DFT results

According to LDA (VWN), Co5Pt6 (Immm) has a net spin moment of 1.03 Bohr magnetons per atom.

At the HISS level, RhPt5Ni4 (P4/mmm) shows a net spin moment of 0.81 Bohr magnetons per atom.

At the r2SCAN meta-GGA level, Au2U (Cmmm) (+1% isotropic strain within the (001) plane) shows a net spin moment of 0.00 Bohr magnetons per atom.

At the DFT (PBEsol) level, Co6IrPtSi4 (Pm) (-0.5% isotropic strain within the (001) plane) shows a net spin moment of 0.19 Bohr magnetons per atom.

According to DFT (PBEsol), Cu3Ti4W (P4/mmm) (-1.5% isotropic strain within the (100) plane) has a net spin moment of 0.22 Bohr magnetons per atom.

At the HSE06 hybrid DFT level, Se4V2Zr (Cm) shows a net spin moment of 0.00 Bohr magnetons per atom.

At the WC level, CrMo2N (P63/mmc) (remark: doubtful: the result may owe much to the strain of another method's geometry) shows a net spin moment of 0.51 Bohr magnetons per atom.

At the WC level, Co4N (Pm-3m) (pressure: 16 GPa) shows a net spin moment of 1.21 Bohr magnetons per atom.

According to HSE12s, PtS6SnV (P3m1) has a net spin moment of 0.11 Bohr magnetons per atom.

At the rev-vdW-DF2 level, CoSbTa5V (Pmm2) shows a net spin moment of 0.19 Bohr magnetons per atom.

At the DD-r2SCANH level, MgMnTeO6 (P312) (at 6 GPa) (remark: not the ground state) shows a net spin moment of 0.33 Bohr magnetons per atom.

According to rVV10, Se2Te4V3 (P3m1) has a net spin moment of 0.33 Bohr magnetons per atom.

According to r2SCAN meta-GGA, Co5Ti3 (Cmmm) (uniaxially strained by +0.5% along [001]) has a net spin moment of 0.25 Bohr magnetons per atom.

At the PBEsol+SOC level, Co2Rh3 (Cmmm) shows a net spin moment of 0.86 Bohr magnetons per atom.

At the v2-sregTM level, Co5Ge3 (Cmmm) shows a net spin moment of 0.14 Bohr magnetons per atom.

According to r2SCAN meta-GGA, Co2CuNi (P21/m) (+3% strain along the [100] axis, no transverse cell relaxation) has a net spin moment of 1.10 Bohr magnetons per atom.